DFT results

According to r2SCAN, quasi-harmonic to first order, ZnGeTeO₆ (P312) has an αV/3 at room temperature (r2SCAN) of 8.9 10⁻⁶/K, a r²SCAN mean coefficient of linear thermal expansion (CLTE) between 300 and 1000 K of 10.3 10⁻⁶/K, a r2SCAN-calculated mean Grüneisen constant at room temperature of 1.35 and an αV BT (300 K, r²SCAN) of 3.69 MPa/K.
According to a fit to the RPA's screening (on r2SCAN's bands), AgHg2GaTe4 (I-42m) has an inverse screening length of 1.15 Å⁻¹.